- AsH3 adsorption complex on clean Pd(111), molecularly adsorbed at 0.95 per nm²: r2SCAN+rVV10 (remark: this method missed its lab check; at best metastable, as a reacted form is lower in r2SCAN+rVV10) adsorption energy (negative if bound) -1.46 eV
- polar orthorhombic (Pca21) ZrO2 with Ga on 6.25% of the cation sites and compensating vacancies on 1.56% of the O sites, (001) film at +2% biaxial strain, one quasi-random Zr30Ga2O63 cell: HSE06 on r2SCAN+rVV10 geometries (remark: not checked against measurements) calculated band gap (counting any defect levels) 5.04 eV
- aqueous conversion of [Cd(C4H5O6)(H2O)6]⁺ (capped trigonal prismatic, singlet, ligand bound by 1 carboxyl O, protonated at alcohol O ×2 and carboxyl O) to [Cd(C4H5O6)(H2O)4]⁺ (octahedral, singlet, ligand bound by 2 carboxyl O, protonated at alcohol O ×2 and carboxyl O), balanced by liquid water; ligand, in any protonation state: L-tartrate: r2SCAN-D4/SMD//B3LYP-D4 with no outer waters (remark: not checked against measurements) standard Gibbs energy change at 25 °C -9.1 kJ/mol
- AlN, pair made of a substitutional lithium impurity at the aluminum site and hydrogen at an interstitial site, charge +1, spin 1, about Cs symmetry, nucleus: N with 3 Al at 1.90 to 1.94 Å and 1 Li at 2.03 Å, with the most spin, mean of 2 alike: hybrid DFT (HSE06) (remark: the ground state is unsure) isotropic ¹⁴N hyperfine coupling a 9.51 MHz, axial ¹⁴N hyperfine coupling b (A∥ = a + 2b) 17.6 MHz, quadrupole coupling eQVzz/h of ¹⁴N 5.67 MHz, field-gradient asymmetry η 0.05, net spin on the atom (in its Voronoi cell) 0.753 electrons, net s spin on the atom (in its PAW sphere) 0.017 electrons
- SiC (P63mc), interstitial N at the Si core of the basal 90° Shockley partial, 4H polytype, Burgers vector 1/3⟨1-100⟩, line along ⟨11-20⟩, glide plane (0001), core structure: glide set, with the single-period reconstruction, one defect per 12.3 Å of line: DFT (r2SCAN) (remark: not checked against measurements) transition level above the bulk valence band (+1/0, at the core) 1.02 eV, transition level above the bulk valence band (0/-1, at the core) 1.55 eV, transition level above the bulk valence band (+3/+1, in the bulk) 0.36 eV, transition level above the bulk valence band (+1/0, in the bulk) 0.58 eV, transition level above the bulk valence band (0/-1, in the bulk) 1.67 eV
- Ba:Hf0.5Zr0.5O2 in the antipolar Pbca phase, 3.12 cation% Ba, with compensating V_O on 1.56% of O sites, in-plane cell vectors of the polar phase's (001) plane scaled by +2% biaxial strain, own orientation of lowest energy, one special quasi-random Zr16Hf15BaO63 cell: HSE06 on r2SCAN+rVV10 geometries (remark: not checked against measurements) highest filled level relative to the polar Pca21 film's (aligned at the anions) -0.17 eV, lowest empty level relative to the polar Pca21 film's (aligned at the anions) 0.13 eV
- IrAl (No. 221), vacancy-mediated migration of palladium, on the Al sublattice, in a pair with one Al vacancy: RPBE on r2SCAN geometries (remark: not checked against measurements; may not be converged with the cell's size) solute-vacancy binding energy (positive if they attract) -0.34 eV
- HfO2/nitrided SiO2 on Si(001), Hf atom (bonded to 5 O at 1.89 to 2.25 Å; 3.3 Å into the amorphous HfO2 from the SiO2/HfO2 interface nearest the channel's lower face) in a stack: hybrid DFT (HSE06) (remark: one small model of the interface) intrinsic-atomic-orbital (IAO) charge of Hf (ground state) 1.58 e
- clean (0001)-oriented α-Al2O3 surface, surface Al atom (bonded to 3 O, and to S of the adsorbate; 0.5 Å above the adsorbate-free surface's top heavy atom) beside intact adsorbed COS, adsorbate coverage of 0.73 per nm²: r2SCAN ΔSCF on r2SCAN+rVV10 geometries (remark: its lab check passed, but had no case like this) core-level Al 2p3/2 binding-energy shift (relative to the substrate's own line) 0.49 eV, initial-state part of the Al 2p3/2 shift (relative to the substrate's own line) 0.29 eV, final-state (screening) part of the Al 2p3/2 shift (relative to the substrate's own line) 0.20 eV
- clean Co(0001), ordered monolayer of the alcohol C10H5F17O (R-OH → RO* + ½ H2, R = 1H,1H,2H,2H-perfluorodecyl): optB88-vdW on rev-vdW-DF2 geometries (remark: this kind of calculation missed its lab check) packing density with the lowest energy per molecule (out of 2.72, 3.17 and 3.81) 3.17 molecules/nm²
- a-La2Si2O7, reaction Si-O + H2 → Si-H + H-O of one molecule with one Si-O bond, at the bond with the lowest-energy activated complex found: PBE0-D3(BJ) on r2SCAN+rVV10 geometries (remark: barely checked against measurements; a learned potential made the glass; probably about 0.2 eV too low, to judge by coupled cluster on molecules; the search is unsure in glasses with a metal; the attacked bond doesn't fully break) activation barrier (from the molecule's lowest state beside the bond) 1.17 eV
- gas-phase silyl group transfer between Ga(CH3)3 and Si2Cl6 producing Ga(SiCl3)(CH3)2 and SiCl3CH3: PW6B95-D3(BJ)//ωB97X-D3(BJ) (remark: not checked against measurements) activation enthalpy at 298 K (from separated reactants, singlet path) 95.9 kJ/mol
- bixbyite In2O3 exposing an adsorbate-free (111) plane, F atom (in FXe; bonded to Xe) of reacted XeF2 (split into FXe (on O) and F (on In)), adsorbate coverage of 0.56 per nm²: r2SCAN on r2SCAN+rVV10 geometries (remark: other products may be lower) Bader charge of F (ground state) -0.60 e
- OH-terminated amorphous SiO2 (4.1 OH nm⁻²), band of the wag of CH2 bonded to C and N (mixed with the umbrella of CH3 bonded to C; twist of CH2 bonded to C and N; one mode per cell) at the reacting site after the step O-H* + (O)2Hf(NEtMe)2* → (O)3Hf(NEtMe)* + HNEtMe (earlier: Hf(NEtMe)4 binds at O-H and loses NEtMe as HNEtMe, then the grafted group loses NEtMe as HNEtMe to another O-H), cell area 1.5 nm²: DFT-PBEsol (remark: not checked against measurements; one small patch, and a learned potential made the glass; the product may have lower forms; rough, from few k-points) infrared intensity (per cell, summed over both in-plane directions) 1.6 km/mol
- the transition state of the gas-phase protolysis MoOCl3F + HF → MoOCl2F2 + HCl, singlet path: ωB97X-D3(BJ) Mo-Cl distance (breaking bond) 2.65 Å, Mo-Cl Mayer bond order (breaking bond) 0.58, H-F distance (breaking bond) 1.15 Å, H-F Mayer bond order (breaking bond) 0.46, Mo-F distance (forming bond) 2.12 Å, Mo-F Mayer bond order (forming bond) 0.42
- monoclinic HfO2 (P21/c), Lu on Hf's site next to Ta on Hf's site, charge +1, spin 1/2, about C1 symmetry: hybrid DFT (HSE06) net spin on all the Hf atoms -0.03 electrons, net spin on all the Lu atoms 0.00 electrons, net spin on all the O atoms 1.04 electrons, net spin on all the Ta atoms 0.00 electrons
- Al2O3/Si(001) interface with a nearby oxygen vacancy, 0.5 Å into a-Al2O3 from interface 2 (lower Si(001)/a-Al2O3 interface), site bonded to 1 Al and 1 Si: HISS (remark: one site in one model; a metastable level in HSE06; includes a wider rearrangement of the stack; not converged with the cell's size; a lower structure may be missing; the same calculation in HSE06 missed its lab check) transition level above valence band of Si (+2/+1) 0.66 eV
- interstitial O defect in the near-interface region of a SiO2/4H-SiC(1-100) stack, d = 0.1 Å into a-SiO2 (interface 2), coordination 1 C + 2 Si for charge +2 and 2 Si for charge -2: hybrid DFT (HSE06) (remark: one site in one model; its rebonding leaves an atom further out short of a bond; its depth differs with its charge; this method missed its lab check) effective correlation energy U (charge 0) 2.43 eV, effective correlation energy U (charge -1) -1.25 eV
- a-ZnSnO3, reaction Sn-O + H2 → Sn-H + H-O of one molecule with one Sn-O bond, one representative 2 Å bond, the attacked tin having 5 O neighbours and the leaving O having 2 Sn and 1 Zn neighbours at 126° and 132° from the bond, pre-reaction complex: r2SCAN+rVV10 (remark: a learned potential made the glass) Bader charge of the attacked Sn 2.50 e, Bader charge of the leaving O -1.28 e, Bader charge of the molecule's attacking H 0.00 e, Bader charge of the transferred H -0.03 e
- freestanding HfO2 membrane with (111) faces and 6 cation layers, derived from the polar oIII polymorph (Pca2_1), polar axis along c, 1×2 supercell (90 Å²) with 2 OH⁻ adsorbed on the positive surface and 2 H⁺ on the negative surface, 2 La substituting for Hf and 1 oxygen vacancy, dopants in the outermost cation layer of the positive polar surface: r2SCAN on r2SCAN+rVV10 geometries (remark: not checked against measurements) solution energy (taking up hexagonal La2O3 and giving off monoclinic HfO2) -1.576 eV per La
- interstitial fluorine just below the aluminum-terminated (110) surface of Al3Ti, F coverage of 1.4 atoms/nm², most favorable site 2.15 to 5 Å beneath the surface: r2SCAN+rVV10 on rescaled rev-vdW-DF2 geometries (remark: the same calculation in rev-vdW-DF2 missed its lab check on pure metals) absorption energy (F taken from gaseous HF minus ½ H2, negative if exothermic) 0.78 eV, energy relative to F on the surface 2.39 eV
- MoSSe bilayer halfway between AbA BcB and AbA CaC stacking, lower layer S-Mo-Se and upper layer Se-Mo-S from the bottom, 2 GPa out-of-plane compression, bottom-to-top site notation, anions capitalized: DFT (LDA) (remark: not checked against measurements) energy (enthalpy) relative to AbA BcB stacking 31.95 meV per unit cell, interlayer spacing between the facing atomic planes 3.029 Å
- beryllium at the Σ5 (310)[001] symmetric tilt grain boundary in fcc copper, 0.81 nm² per solute atom: DFT-PBEsol (remark: the same calculation in r2SCAN missed its lab check) segregation energy from a substitutional site in bulk Cu (negative if bound) (most stable site) -0.54 eV
- TaB2 (No. 191), fluorine at an interstitial site, energetically preferred site, F with 1 neighboring B: DFT (r2SCAN) (remark: the real crystal is probably full of vacancies, unlike this ideal one) vibrational energy ħω of F in the fixed host (lowest of three modes) 56 meV, vibrational energy ħω of F in the fixed host (middle of three modes) 56 meV, vibrational energy ħω of F in the fixed host (highest of three modes) 56 meV